First-principles data

r2SCAN + spin-orbit coupling gives electrons as charge carriers in KHC3O2 (P21/c) (remark: The electrons are so heavy that they may hop rather than move in bands, which the calculation assumes) a maximum PF/τ at room temperature of 5.5 ×10¹⁰ W/(m K² s), a maximum PF/τ at 600 K of 4.3 ×10¹⁰ W/(m K² s) and a maximum PF/τ at 900 K of 3.2 ×10¹⁰ W/(m K² s). HSE06 + spin-orbit coupling gives electrons in Zn(N3)2 (P21/c) (remark: The electrons are so heavy that they may hop rather than move in bands, which the calculation assumes) an absolute Seebeck coefficient S(T = 900 K) at doping level N = 1e+18 cm⁻³ of -780 μV/K, an absolute Seebeck coefficient S(T = 900 K) at doping level N = 1e+19 cm⁻³ of -581 μV/K, an absolute Seebeck coefficient S(T = 900 K) at doping level N = 1e+20 cm⁻³ of -382 μV/K and an absolute Seebeck coefficient S(T = 900 K) at doping level N = 1e+21 cm⁻³ of -180 μV/K.